{"compound": "NiAl5", "space_group": "C2/m", "method": "PET-OMat-S (machine-learned potential)", "E_f [eV per atom]": -0.14}
{"compound": "ZnLiPTe2Se2", "space_group": "C2, No. 5", "method": "GGA-PBEsol", "harmonic average of the effective mass of holes over crystal directions [m_e]": 0.580, "enthalpy of mixing ΔH_mix from the I-4 end members LiZnPTe4 and LiZnPSe4 [meV/atom]": 3.049}
{"compound": "BiInSe3", "space_group": "R3m", "system": "sheet, 3 layers", "method": "HSE06@PBE", "remark": "doubtful", "electron affinity [eV]": 4.37}
{"compound": "HfZrO4", "space_group": "I41/a", "system": "(110) surface, 7.2 Å film", "method": "HSE06@PBE", "computed E_gap [eV]": 5.51}
{"compound": "Li4C2SO5", "space_group": "C2, No. 5", "method": "GGA-PBEsol", "enthalpy of mixing ΔH_mix from the C2/c end members Li2CO3 and Li2CS3 [meV/atom]": 30.33}
{"compound": "Al2YN3", "space_group": "Cmc21, No. 36", "system": "substitutional Zn impurity at the Al site, dopant: Zn, 8.33%", "method": "GGA-PBEsol", "lattice constant a [Å]": 10.17, "unit cell dimension b [Å]": 5.761, "c [Å]": 5.098, "avg. dopant–NN distance (4 neighbors) [Å]": 2.016, "relative variation of the volume per atom [%]": 0.702}
{"compound": "GaLiSe2", "space_group": "R3m, No. 160", "system": "(11-20) surface plane, thickness t = 8.1 Å", "method": "GGA-PBE", "average nearest-neighbor distance [Å]": 2.388, "vertical distance between the film's topmost and bottommost nuclei [Å]": 7.123, "smallest interatomic separation [Å]": 2.283}
{"compound": "alpha-SrSi2", "method": "GGA-PBE", "computed E_gap (HOMO-LUMO) [eV]": 0.017}